Simulation summary

Task: estimate the hybrid DFT (HSE06) result for an iron–cadmium defect pair (FeGa–CdGa) in wurtzite gallium nitride (P63mc, #186) (most stable configuration of each charge state) (remark: the spin is unsure; its two charges lie on unlike sites or axes; a charge isn't stable at this strain; not checked against measurements).
Answer: ε(+1/0) − E_VBM at -2% biaxial (001) strain -0.005 eV

Q: What does hybrid DFT (HSE06) give for a lanthanum–fluorine defect pair (LaHf–FO) in ordered Hf0.5Zr0.5O2 (Pc, #7) (ordered alloy, ground-state structure in each charge state) (remark: the supercell may bias an open shell's anisotropy; a charge isn't stable at this strain; not checked against measurements)?
A: The ε(-1/-2) − E_VBM at -2% biaxial (001) strain is 5.201 eV and the (-1/-2) charge transition level above the VBM at +1% strain under uniaxial stress along [100] is 5.295 eV.

Q: What does hybrid DFT (HSE06) give for a magnesium–magnesium defect pair (MgSi–MgSi) in alpha-quartz silica (P3221, #154) (most stable configuration of each charge state) (remark: the supercell may bias an open shell's anisotropy; depends on the cell's size; it may have changed its form; not checked against measurements)?
A: The ε(0/-1) − E_VBM at -2% biaxial (001) strain is 3.116 eV.

Task: estimate the hybrid DFT (HSE06) result for B on Al's site next to Y on Al's site in wurtzite AlN (P63mc) (in its lowest form at each charge) (remark: it may have changed its form; not checked against measurements).
Answer: ε(0/-1) − E_VBM at -2% biaxial (001) strain 5.963 eV